Calculated properties

We ran r²SCAN on orthorhombic Ir₂Rh₂CoCa₂B₄ (space group #69) and found that its 3d orbital population per Co atom (occupied states) is 7.9, its normalized first moment of the occupied Co 3d projected density of states about E_F is -1.60 eV, its 4d orbital population per Rh atom (occupied states) is 8.3, its normalized first moment of the occupied Rh 4d projected density of states about E_F is -3.34 eV, its 5d orbital population per Ir atom (occupied states) is 8.0 and its normalized first moment of the occupied Ir 5d projected density of states about E_F is -3.15 eV.